cubic ordered Al0.75Ga0.25Sb (P-43m, No. 215); PBEsol; highest zone-centre vibration of the computed cell: 327.8 cm⁻¹; energy of mixing from GaSb and AlSb in the F-43m structure: 3.070 meV/atom
InSb; r2SCAN; highest zone-centre vibration of the computed cell: 168.2 cm⁻¹
trigonal In3AlGa2N6 (P31m, No. 157); r2SCAN; highest zone-centre vibration of the computed cell: 712.3 cm⁻¹; energy of mixing from InGaN2 and InAlN2 in the P3m1 structure: -1.571 meV/atom
cubic ordered In0.75Ga0.25Sb (P-43m, No. 215); PBE (remark: doubtful); highest zone-centre vibration of the computed cell: 176.4 cm⁻¹
monoclinic In2AlGaP3As (Cm, No. 8); PBEsol; highest zone-centre vibration of the computed cell: 420.2 cm⁻¹; energy of mixing from In2Ga2P3As and In2Al2P3As in the Cm structure: 2.528 meV/atom
triclinic SnGeS3Se (P1, No. 1); r2SCAN; highest zone-centre vibration of the computed cell: 398.4 cm⁻¹; energy of mixing from Sn2S3Se and Ge2S3Se in the C2 structure: -3.712 meV/atom
cubic ordered Al0.75Ga0.25P (P-43m, No. 215); PET-OMat-S (machine-learned potential); highest zone-centre vibration of the computed cell: 426.4 cm⁻¹; energy of mixing from AlP and GaP in the F-43m structure: 1.003 meV/atom
orthorhombic InAlAsP (Pmn21, No. 31); PET-MAD-S 1.6+D3(BJ) (machine-learned potential); highest zone-centre vibration of the computed cell: 421.0 cm⁻¹
monoclinic Ir2MoWO10 (Cm, No. 8); PET-MAD-S 1.6 (machine-learned potential); highest zone-centre vibration of the computed cell: 921.9 cm⁻¹; energy of mixing from IrMoO5 and IrWO5 in the Amm2 structure: -0.622 meV/atom
tetragonal ordered GaP0.5Sb0.5 (I-42d, No. 122); r2SCAN+D3(BJ)-ATM; highest zone-centre vibration of the computed cell: 361.6 cm⁻¹
ScAl3N4 (P-43m); MACE-MPA-0 (machine-learned potential); highest zone-centre vibration of the computed cell: 706.5 cm⁻¹; energy of mixing from AlN and ScN in the F-43m structure: 84.49 meV/atom
Zr2TiSnO8 (I-4m2); rigid-ion Morse (force field); highest zone-centre vibration of the computed cell: 988.1 cm⁻¹
tetragonal KAgIn2Se4 (I-4, No. 82); PBEsol (remark: doubtful: it relaxed to a cell whose proportions differ from the given one's by over 8%); highest zone-centre vibration of the computed cell: 215.6 cm⁻¹; energy of mixing from AgInSe2 and KInSe2 in the I-42d structure: 59.32 meV/atom
antiperovskite Sc3InC (Pm-3m, No. 221); PET-OMat-S (machine-learned potential); highest zone-centre vibration of the computed cell: 517.3 cm⁻¹
BiSb2AsSeTe5 (Cm); PET-MAD-S 1.6+D3(BJ) (machine-learned potential); highest zone-centre vibration of the computed cell: 191.2 cm⁻¹; energy of mixing from BiSb3SeTe5 and BiAs3SeTe5 in the Cm structure: 15.12 meV/atom
tetragonal AlGe2TaO8 (I-4m2, No. 119); SevenNet-0 (machine-learned potential); highest zone-centre vibration of the computed cell: 964.5 cm⁻¹